Calculated properties

According to PBEsol on HSE06 geometries, Ca_Hf–S_O in monoclinic hafnia (charge -1, spin 1/2, on the O site with 3 Hf at a mean 2.08 Å, about C1 symmetry, nucleus: Hf with 6 O at 2.03 to 2.20 Å and 1 S at 2.47 Å, 2.47 Å from the atom with the most spin) (remark: this charge is never the stable one; the isotropic part lacks core polarization) has a ¹⁷⁷Hf isotropic hyperfine parameter a_iso of -10.7 MHz and a dipolar ¹⁷⁷Hf hyperfine coupling constant T (A∥ = a_iso + 2T) of -0.52 MHz. According to hybrid DFT (HSE06), F_O–La_Zr in HZO (HfZrO4) (space group Pc) (polar orthorhombic phase, Hf and Zr in alternate (001) planes, charge -1, spin 1/2, on the O site with 1 Hf and 2 Zr at a mean 2.11 Å, about C1 symmetry, nucleus: Hf with 7 O at 2.04 to 2.25 Å, 3.48 Å from the atom with the most spin) (remark: hardly checked against measurements for such a metal; this charge is never the stable one; the isotropic part lacks core polarization) has a ¹⁷⁷Hf isotropic hyperfine parameter a_iso of 10.8 MHz and a dipolar ¹⁷⁷Hf hyperfine coupling constant T (A∥ = a_iso + 2T) of -0.35 MHz. At the PBEsol on HSE06 geometries level, P_Si–V_Si in hafnium orthosilicate (HfSiO4) (space group I41/amd) (charge 0, spin 1/2, about C1 symmetry, nucleus: Hf with 8 O at 1.96 to 2.41 Å, 3.18 Å from the atom with the most spin) (remark: the isotropic part lacks core polarization) shows a ¹⁷⁷Hf isotropic hyperfine parameter a_iso of -5.55 MHz and a dipolar ¹⁷⁷Hf hyperfine coupling constant T (A∥ = a_iso + 2T) of -0.23 MHz.